| formula | space group | theory | formation energy from the elements [eV atom⁻¹] |
|---|---|---|---|
| cesium gold fluoride Cs4Au3F13 | I-4m2 | DFT (r2SCAN) | -2.0 |
| CaEu3Ni4 intermetallic | P3m1 | DFT (r2SCAN) | -0.1 |
| Pb2HfZrO6 | Cm | hybrid DFT (HSE06) | -2.5 |
| MgFeGa2 intermetallic | Pnma | DFT (r2SCAN) | -0.1 |
| manganese iron antimonide Mn4FeSb4 | P63/mmc | DFT (r2SCAN) | -0.1 |
| Cm3NiPd2 | Pnma | DFT (r2SCAN) | -0.6 |
| Ca8Au3 intermetallic | R-3m | DFT (r2SCAN) | -0.5 |
| manganese cobalt germanide MnCo2Ge2 | P-3m1 | DFT (r2SCAN) | -0.1 |
| barium lead oxide BaPb2O4 | C2/m | DFT (r2SCAN) | -1.6 |
| Na2ReO4F | P4222 | DFT (PBE) | -2.0 |
| grattarolaite (Fe3O3(PO4)) | - | DFT (PBE) | -1.6 |
| lithium beryllium silicide Li6BeSi2 | P3m1 | DFT (PBE) | -0.2 |